Computed values

Compound  Space group  System  Method  Remark  Result  experiment
Ca4LaSe5  I4/mmm  (001) surface, 14.8 Å film  r²SCAN  -  avg. NN distance rNN 2.943 angstrom; slab thickness d between the centres of the outermost atoms 12.09 angstrom; shortest interatomic contact 2.882 angstrom  -
YAgS2  P-42_1m  (001) surface, 4.1 Å film  MS1  -  electron affinity χ 3.22 eV  -
Pt3AuSb8  R-3  -  r2SCAN+SOC  -  near-Fermi-level density of states (DOS, window half-width ≈ 0.4 eV) 0.296 states/eV per atom  -
MoCS  Cmc21  -  GGA-PBEsol  -  near-Fermi-level density of states (DOS, window half-width ≈ 0.2 eV) 0.203 states/eV per atom  -
Ce3Rh2  R-3  (0001) surface, 10.6 Å film  SOGGA  doubtful: it includes the strain energy of another functional's geometry  surface energy γ 1.19 J m⁻²  -
magnesium orthosilicate  Fddd  (010) surface, 9.3 Å film  optB88-vdW  -  calculated band-gap energy 3.83 eV  bulk Mg2SiO4 (forsterite, Pnma): band gap = 8.8 eV (298 K, approximate value)
Ta2W3MoN6  Cm  neutral interstitial O, 36-atom cell, from the pure elements  GGA-PBEsol  -  formation energy 3.62 eV  -
ScAuCuGa  F-43m  -  r²SCAN  -  lattice parameter along the a axis 6.367 angstrom  -
chalcopyrite silver indium telluride  -  -  PET-MAD-S 1.6+D3(BJ) (machine-learned potential)  -  G_VRH 10.21 GPa; Young's modulus (Voigt–Reuss–Hill average) 28.37 GPa; C11 49.88 GPa; C12 40.37 GPa; C13 38.81 GPa; C33 49.14 GPa  -
Cu3TaS3Te  R3m  neutral S-site vacancy, 32-atom cell  r²SCAN  -  average outward movement of the atoms coordinating the defect site -0.290 angstrom; maximum displacement of a host atom from its unrelaxed position 0.751 angstrom  -
Mg2VI6  P-31m  -  rVV10  -  mean atomic volume 33.8 Å³/atom  -
Cs2SrCdAs2  P-4m2  Ge replacing As, 1 in 16  r2SCAN+rVV10  -  substitution energy 1.90 eV  -
TlHgAsS3  Cmce  Au substituting for Hg, 1 in 4  TM  doubtful  substitution energy 1.09 eV  -
Zr3RuFe2  P4/mmm  neutral Zr-site vacancy (8-fold site), 24-atom cell  PBEsol+DMFT  -  largest persistent d-electron local moment in the paramagnet 0.335 μ_B; largest equal-time local magnetic moment of any d shell 1.736 μ_B  -
Zr2CuP  Amm2  neutral P vacancy, 28-atom cell  GGA-PBEsol  -  near-Fermi-level density of states (DOS, window half-width ≈ 0.4 eV) 0.781 states/eV per atom  -
Cs2NaFeCl6 double perovskite  Fm-3m  (110) surface, 10.9 Å film  HSE  -  magnetic moment per atom 0.50 μB/atom  -
TaRh  P4/mmm  (101) surface, 9.1 Å film  GGA-PBEsol  doubtful: the cells may differ in a second way, such as a distortion that only some of them made, so their differences needn't come from the stated change  work function 4.77 eV  -
CsGaBiH  P3m1  -  HISS  -  calculated band-gap energy 0.58 eV  -
Zr3TiS4Se4  Cm  -  r2SCAN+D3(BJ)  -  average bond length from Zr to its 6 closest atoms 2.616 angstrom; average bond length from Ti to its 6 closest atoms 2.523 angstrom  -
Sr2MnSi2O7 melilite  -  neutral Si on the Mn site, 48-atom cell  GGA-PBEsol  doubtful: the moment doesn't fit the electron count, so bands are partly filled on this k-mesh  total spin moment ms of the cell 13.96 μ_B; maximum atom-resolved spin moment 4.008 μ_B  -
Ga3Al4P6As  Cm  Pb substituting for Ga (site 1 of 3), 1 in 9  GGA-PBEsol  -  substitution energy 2.21 eV  -
IrRhZnGa  F-43m  (110) surface, 4.2 Å film  rev-vdW-DF2  doubtful: it includes the strain energy of another functional's geometry  surface energy γ 1.99 J m⁻²  -
Sc2O2ClBr  Pmm2  2D sheet, 1 layer  HISS  -  calculated band-gap energy 5.56 eV  -
Ca2InGaN2  P4mm  neutral interstitial H, 24-atom cell, from the pure elements  LDA  doubtful: it includes the strain energy of another functional's geometry  formation energy -0.63 eV  -